[anisotropic Eliashberg theory in PBEsol] AgPd3O3 (space group Pmm2): superconducting transition temperature from anisotropic Eliashberg theory = 0.0 K
[anisotropic Eliashberg theory in PBEsol] CuTe (space group P-3m1): superconducting transition temperature from anisotropic Eliashberg theory = 0.4 K